When ScBi3Se4Te2 [Cm] is calculated with PET-OMat-S+D3(BJ) (machine-learned potential), the GH is 19.36 GPa, the VRH-averaged elastic modulus E is 49.23 GPa and the Voigt-Reuss-Hill Poisson ratio ν_VRH is 0.272.
When LaBiO₄ [#15] is calculated with MACE-MPA-0 (machine-learned potential), the GH is 47.78 GPa, the VRH-averaged elastic modulus E is 125.0 GPa, the Voigt-Reuss-Hill Poisson ratio ν_VRH is 0.308, the isotropic aggregate VP is 4.801 km s⁻¹, the transverse sound velocity vt of the polycrystalline aggregate is 2.529 km s⁻¹ and the Debye temperature from elastic constants is 339.4 K.